Q: What does HSE give for a Ca dopant on a Cs site (Ca_Cs) in anti-CdCl2-type Cs2O?
A: The ε(+/0) − E_v is 1.76 eV and the E_c − ε(+/0) is 0.50 eV.

Task: estimate the r2SCAN+rVV10 with HSE06 band edges result for a F dopant on a S site (F_S) in ordered CdSe0.25S0.75 (Pmn21, No. 31) (crystallographic site 2a located at 0, 0.83, 0.11) (remark: further charges may be stable).
Answer: ε(+/-) − E_v 1.91 eV and E_c − ε(+/-) 0.14 eV